Simulation summary

Fe4ZnSi3 (Im-3m), double counting: fixed, bands: pbesol, kelvin: 600
functional: PBEsol+DMFT at 600 K with a fixed double counting, paramagnetic
PM-state E_gap (DMFT): 0.0 eV
effective mass enhancement from dynamical mean-field theory: 1.48
Sommerfeld constant per formula unit calculated within DMFT: 31.0 mJ/(mol K²)
largest screened local moment along one axis from paramagnetic DMFT: 0.27 μB
largest DMFT instantaneous local moment m_inst along the spin quantisation axis: 1.61 μB

AuGaZrO4 (C2/m)
functional: DFT-r2SCAN
enthalpy of formation: -2.30 eV/atom